DFT results

Within LDA, Y3In5N8 in Cmm2 (-2.4% biaxial strain in the (001) plane) is found to have a lattice constant a of 6.486 Å, a lattice constant b of 9.232 Å, a lattice constant c of 6.657 Å, a density of 7.939 g/cm³, a mean distance to the nearest neighbour of 2.286 Å and a shortest distance from N to its first shell of neighbours of 2.245 Å.
Within PBE+D3(BJ), Bi3SbTe6 in R3m is found to have a lattice constant a of 4.357 Å, a lattice constant c of 60.36 Å, a density of 7.602 g/cm³, a mean distance to the nearest neighbour of 3.084 Å, a shortest distance from Sb to its first shell of neighbours of 3.019 Å and a longest distance from Sb to its first shell of neighbours of 3.163 Å.
Within PBEsol, MoTaGeSi3 in Amm2 (ε_biax = -0.75% in the (001) plane) is found to have a lattice constant a of 4.568 Å, a lattice constant b of 4.572 Å, a lattice constant c of 8.080 Å, a density of 8.537 g/cm³, a mean distance to the nearest neighbour of 2.641 Å and a shortest distance from Mo to its first shell of neighbours of 2.641 Å.
MnMo in Cmmm (uniaxially strained by +1% along [100]) was studied in PBEsol, where its lattice constant a equals 3.101 Å, its lattice constant b equals 4.219 Å, its lattice constant c equals 4.050 Å, its density equals 9.457 g/cm³, its mean distance to the nearest neighbour equals 2.550 Å and its shortest distance from Mn to its first shell of neighbours equals 2.550 Å.
TiZrSrBaO6 in Pmm2 was studied in PBEsol, where its lattice constant a equals 4.061 Å, its lattice constant b equals 5.710 Å, its lattice constant c equals 5.719 Å, its density equals 5.760 g/cm³, its mean distance to the nearest neighbour equals 2.143 Å and its shortest distance from O to its first shell of neighbours equals 1.935 Å.
Within r2SCAN+D3(BJ), WMoS2Se2 in P-6m2 (+1% uniaxial strain along [1-100]) is found to have a lattice constant a of 3.256 Å, a lattice constant c of 12.67 Å, a density of 7.207 g/cm³, a mean distance to the nearest neighbour of 2.467 Å, a shortest distance from Mo to its first shell of neighbours of 2.416 Å and a longest distance from Mo to its first shell of neighbours of 2.426 Å.
GeSiO4 in F-43m was studied in PBEsol (remark: doubtful), where its lattice constant a equals 7.684 Å.
Within PBE, In7P5As2 in R3m (ε_biax = +0.5% in the (0001) plane) is found to have a lattice constant a of 4.282 Å, a lattice constant c of 72.83 Å, a density of 4.775 g/cm³, a mean distance to the nearest neighbour of 2.599 Å, a shortest distance from As to its first shell of neighbours of 2.645 Å and a longest distance from As to its first shell of neighbours of 2.675 Å.
Ni2K2CsF9 in P63/mmc was studied in PBE+U, where its lattice constant a equals 6.110 Å and its lattice constant c equals 14.49 Å.
TbMn2Fe in R-3m was studied in PBE, where its lattice constant a equals 5.047 Å and its lattice constant c equals 24.57 Å.
MoWSe2Te2 in P-6m2 (ε_biax = -0.5% in the (0001) plane) was studied in rev-vdW-DF2, where its lattice constant a equals 3.395 Å, its lattice constant c equals 13.65 Å, its density equals 8.448 g/cm³, its mean distance to the nearest neighbour equals 2.637 Å, its shortest distance from Se to its first shell of neighbours equals 2.565 Å and its longest distance from Se to its first shell of neighbours equals 2.565 Å.
W2CrCN2 in Amm2 (uniaxially strained by -1% along [100]) was studied in PBEsol, where its lattice constant a equals 2.734 Å, its lattice constant b equals 2.834 Å, its lattice constant c equals 14.60 Å, its density equals 13.49 g/cm³, its mean distance to the nearest neighbour equals 2.116 Å and its shortest distance from C to its first shell of neighbours equals 2.152 Å.